Crystal, Space group, Case, Functional, Remark, Relative energy vs. Immm ordering [meV per atom]
Sr2CaMgCl8 (strontium calcium magnesium chloride), "Pmmm, orthorhombic", -, PET-OMat-S (machine-learned potential), -, 9.772
CaPb2Te3 (calcium lead telluride), "C2/c, monoclinic", -, SG4, doubtful: it includes the strain energy of another functional's geometry, 0.177
MgNi2O3, C2/m, -, DFT-HSE06, doubtful: two programs disagree under PBEsol, -2.178
Na2GaI3 (sodium gallium iodide), "C2/m, monoclinic", C2/m order, DFT-PBEsol, -, 2.828